Compound, Space group, System, Method, Remark, Result
wurtzite ZnO, -, "N at the O position, charge 0, spin 1/2, about Cs symmetry, nucleus: O with 4 Zn at 1.96 to 1.98 Å, 3.27 Å from the atom with the most spin, mean of 2 alike", r²SCAN on HSE06 geometries, its structure isn't quite that of the measured centre, quadrupole coupling eQVzz/h of ¹⁷O -0.29 MHz; net spin on the atom (in its Voronoi cell) 0.004 electrons
amorphous HfO2 with 6.7 OH per nm², -, "reaction O-H* + MoCl5 → O-MoCl4* + HCl at a full inhibitor layer of ethanol (bound by EtOH + OH* → C2H5O* + H2O; 5.9 per nm²), 1.19 nm² cell", HSE06-D3(BJ)//r²SCAN+rVV10, "not checked against measurements; from a constrained structure, not a true saddle; its electronic state is in doubt; one patch of a glass that a learned potential made", activation barrier (from the adsorbed state) 0.87 eV
"SiOCH model surface of methylated a-SiO2 (2.8 Si-CH3/nm², 1.4 OH/nm²)", -, "tetrakis(dimethylamido)hafnium adsorbed on a full inhibitor layer of butylphosphonic acid (bound by BuPO3H2 + OH* → PC4H10O3* + H2O; 0.7 per nm²), 1.45 nm² periodic slab model", transition-state theory on r²SCAN+rVV10, not checked against measurements; one patch of a glass that a learned potential made; the slab may have a lower form; with estimated vibrations, Arrhenius activation energy of molecular desorption (250 °C) 0.67 eV; log10 of the prefactor of molecular desorption in s⁻¹ (250 °C) 19.1; log10 of the rate constant of molecular desorption in s⁻¹ (150 °C) 11.1; log10 of the rate constant of molecular desorption in s⁻¹ (250 °C) 12.6
Dy2O3, Ia-3, "As on Dy's site, on the 8a site with 6 O neighbours at a mean 2.28 Å", HSE06, -, highest stable charge 2 e; lowest stable charge -2 e
a-InGaZnO4 obtained at a quenching rate of 270 K ps⁻¹, -, "Ga atom (bonded to 4 O; 3.75 Å from the defect) at an O vacancy (charge +2; the missing O was bonded to 1 Ga and 2 Zn; nearest metals Ga at 2.0 Å, Ga at 3.0 Å, Zn at 3.0 Å, Zn at 3.0 Å and Ga at 3.1 Å)", r2SCAN, "such values missed their lab check; a learned potential made the glass; includes a lasting rearrangement of the glass; the sign means little, as η is near 1", quadrupole coupling C_Q of ⁷¹Ga 13.9 MHz; field-gradient asymmetry η 0.95
ligand exchange reaction [Ru(H2O)6]³⁺ + CH3S⁻ → [Ru(CH3S)(H2O)5]²⁺ + H2O in water, -, "ligand, in any protonation state: methanethiolate", ωB97M-V/SMD//B3LYP-D4 with no outer waters, this method missed its lab check; the method's mean absolute error on like measurements is 8.1 log units, log10 of the binding constant at 25 °C 35.0; standard Gibbs energy of reaction at 25 °C -200.0 kJ/mol
the gas-phase dissociative electron attachment e⁻ + MoO2HCl → Mo(O)HCl + O⁻, -, -, PBE0-D3(BJ)//ωB97X-D3(BJ), not checked against measurements, thermochemical threshold energy at 0 K 4.70 eV
reaction Al(CH3)2* + CuCl* → Al(CH3)2Cl* + Cu* on the Al-terminated θ-CuAl2(001) surface, -, -, harmonic transition-state theory on RPBE//rev-vdW-DF2, "the saddle is only one stage's, and another may be higher; a lower minimum lies just before the saddle; DFT didn't follow the whole path", "log10 of the forward rate constant in s⁻¹ (200 °C, per site at unit coverages) 13.0; log10 of the forward rate constant in s⁻¹ (300 °C, per site at unit coverages) 13.1; log10 of the forward rate constant in s⁻¹ (400 °C, per site at unit coverages) 13.1"
the third transition state in the aqueous cleavage of the B-O bond of B(OH)2-OSi(OH)3 (a cluster model of borosilicate glass) by H2O2 (keeping its O-O bond), -, "3 further explicit waters, etchant at 1 mol/L, associative path; at this point: B-O breaks", B3LYP-D4/C-PCM, -, B-O distance (bond to the leaving group) 1.868 Å; magnitude of the imaginary frequency 171 cm-1
gas-phase reaction MoFCl5 → MoCl5 + F, -, -, a collision-limit estimate on ωB97M-V//PBE0-D3(BJ), not checked against measurements, log10 of an upper bound on the high-pressure rate constant in s⁻¹ (200 °C) -9.4; log10 of an upper bound on the high-pressure rate constant in s⁻¹ (300 °C) -4.8; log10 of an upper bound on the high-pressure rate constant in s⁻¹ (400 °C) -1.5
gas-phase dissociative electron attachment e⁻ + Hf(NMe2)(OH)3 → Hf(NMe2)(OH)2 + OH⁻, -, -, r²SCAN-D4//ωB97X-D3(BJ), not checked against measurements, thermochemical threshold energy at 0 K 3.85 eV
gas-phase reaction e + CF3CH2OH → CF2CH2OH + F⁺ + 2e, -, "parent molecule: 2,2,2-trifluoroethanol", ωB97M-V//ωB97X-D3(BJ), -, thermochemical threshold energy at 0 K 22.89 eV
bilayer of α-In2Se3 (fourfold side up) on α-In2Se3 (fourfold side down) with its upper layer shifted 5/12 of the cell's long diagonal from AbBcA AcBbA stacking, -, "at -4% biaxial strain, sites lettered from the bottom, anions in capitals, AbBcA BaCcB is at 1/3", r²SCAN+rVV10, "not checked against measurements; a layer's own planes slip at some shifts, so it may keep its form only by symmetry", energy relative to AbBcA BaCcB stacking 8.44 meV per unit cell; interlayer spacing between the facing atomic planes 3.195 Å; electrostatic potential step (vacuum above minus below) 15.1 mV
Si(ads) on the Fe2P-type Pd2Si(0001) surface (Pd/Si termination), -, ideal surface with the energetically preferred termination, r2SCAN, "not checked against measurements; the vibrations may not be converged with the k-points; the crystal distorts easily, so it may depend on the cell; may be far off, as the crystal is nearly unstable", Vineyard attempt frequency 70 THz
a-InZnO (In:Zn = 1:5), -, "O atom (bonded to 4 Zn at 1.94 to 2.24 Å), defect-free quenched configuration #2", r2SCAN, such values missed their lab check; a learned potential made the glass, quadrupole coupling C_Q of ¹⁷O 2.99 MHz; field-gradient asymmetry η 0.27
the reaction C2* → 2 C* on Al-terminated Al3Ti(110), -, -, r²SCAN+rVV10//rev-vdW-DF2, the same calculation in rev-vdW-DF2 missed its lab check; the saddle has no imaginary mode on a rigid slab, activation barrier from the adsorbed reactant 1.41 eV